{"compound": "Si(100)-(2×1), with one H on each dimer atom, after adsorbing 2.5 HF per nm²", "system": "removal of one surface atom as SiF3(g), 1.18 nm² cell", "method": "r2SCAN+rVV10", "remark": "not checked against measurements; a rebuilt layer, which a real surface needn't reach; an upper bound", "lowest removal energy found among the sites, with any ligands supplied by the surface [eV]": 2.80}